When Cu on Zn's site next to N on O's site in wurtzite ZnO (space group P63mc) (charge 0, spin 1, about C1 symmetry, nucleus: Zn with 3 O at 1.96 Å and 1 N at 2.06 Å, 3.16 Å from the atom with the most spin) is calculated with PBEsol on HSE06 geometries, the CQ(⁶⁷Zn) is 11.4 MHz and the Voronoi spin population of the atom is 0.057 electrons.